silver indium telluride (#122)
functional: r²SCAN+rVV10
elongation of the Wulff shape: 1.18
particle flatness (Wulff model): 1
percentage of total facet area from the dominant form in the equilibrium morphology: 41 %
Wulff-shape surface energy Σγ_hkl A_hkl/ΣA_hkl: 0.41 J/m2
formation energy of a 5-nanometer particle: -0.215 eV atom⁻¹
Wulff shape sphericity Ψ: 0.93